First-principles data

With transition-state theory on r2SCAN+rVV10, we obtain for tricarbonyl(trimethylenemethane)ruthenium adsorbed on a full inhibitor layer of (tert-butyl)(dimethylamino)dimethylsilane (bound by SiMe2(tBu)(NMe2) + H* → SiC6H15* + C2H7N; 0.7 per nm²) on methylated amorphous SiO2 with 2.8 × 10¹⁴ Si-CH3/cm² and 1.4 × 10¹⁴ OH/cm² (SiOCH model) (1.45 nm² slab cell, gas phase at 10 Pa) (remark: not checked against measurements; one patch of a glass that a learned potential made; the slab may have a lower form; with estimated vibrations) a log10 θeq of the intact molecule at 250 °C, neglecting reactions of -8.9.